MoZnGa₂ [I4/mmm, no. 139] was studied in r²SCAN, where its shear modulus equals 107 GPa and its Young's modulus equals 261 GPa.